First-principles data

- WTaN2 (space group P3m1, trigonal): GGA-PBE density of states within about 0.2 eV of the Fermi energy 0.742 states/eV per atom, average Fermi velocity 2.810 10⁵ m/s
- GeBi2Te4 (space group R-3m, rhombohedral), 2D slab, 1L nanosheet: vdW-DF-cx E_form -0.16 eV atom⁻¹
- NaLaNi2O4 (space group Amm2), (010) surface, 3.6 Å film: GGA-PBE calculated band gap E_g 0.00 eV
- MoTaS2Se2 (space group P-6m2, hexagonal), I_Se defect, 1/8 substitution: r²SCAN density of states within about 0.4 eV of the Fermi energy 0.294 states/eV per atom
- In3PAs2 (space group P3m1, trigonal), (11-20) surface, 6.5 Å thick: PET-OMat-S+D3(BJ) (machine-learned potential) surface energy 0.72 J/m^2
- ordered SnS0.75Se1.25 (space group Cm, monoclinic): PBE+D3 G_H 18.63 GPa, Young's modulus E in the Hill approximation 46.46 GPa, Poisson's ratio (Hill) 0.247
- Na4RbK3Te4 (space group P-43m, cubic): SevenNet-0+D3(BJ) (machine-learned potential) G_H 3.13 GPa, Young's modulus E in the Hill approximation 8.78 GPa, highest Γ-point phonon frequency of the simulation cell 149.2 1/cm, energy of mixing ΔE_mix (reference states: RbNaTe and KNaTe, both in space group F-43m) 0.567 meV atom⁻¹, Poisson's ratio (Hill) 0.405, polycrystalline P-wave velocity 2.607 km/s
- Cu4Pt (space group R-3m, rhombohedral): PET-OMat-S (machine-learned potential) E_form -0.05 eV atom⁻¹
- HfScSi (space group P6_3/mmc, hexagonal), neutral V_Hf defect, supercell size: 36 atoms, reference: pure elements: GGA-PBEsol defect formation energy 0.12 eV
- Al2RhLi (space group Fm-3m, cubic), Cd_Al defect, 1/16 substitution: vdW-DF-cx (remark: doubtful: it includes the strain energy of another functional's geometry) energy of substitution 0.84 eV
- 2H-SnS2 (space group P-3m1), N substituting for S, under +1.6% of biaxial strain in the (0001) plane, 1 in 18: LDA calculated maximum gap around the Fermi energy 0.639 eV, calculated highest occupied to lowest unoccupied eigenvalue gap 0.000 eV; vs experimental value: undoped SnS2 (P-3m1): band gap = 2.28 eV (single crystal, 300 K, indirect, XPS and IPES)
- ordered Sn0.25Si0.75 (space group Pmn2_1, orthorhombic), (100) surface, 6.0 Å film with H-terminated surfaces: rVV10 conduction band minimum below the vacuum level 3.47 eV